r2SCAN on HSE06 geometries run on monoclinic HfO2 in P21/c, F on O's site next to La on Hf's site, charge -1, spin 1/2, on the O site with 3 Hf at a mean 2.08 Å, about C1 symmetry, nucleus: Hf with 7 O at 2.05 to 2.23 Å, 3.36 Å from the atom with the most spin (remark: hardly checked against measurements for such a metal; this charge is never the stable one; the orbital term is left out, and may be large; the isotropic part lacks core polarization) finished: isotropic hyperfine coupling constant of ¹⁷⁷Hf = 13.5 MHz, ¹⁷⁷Hf dipolar HFC A_dip (A∥ = A_iso + 2A_dip) = -0.90 MHz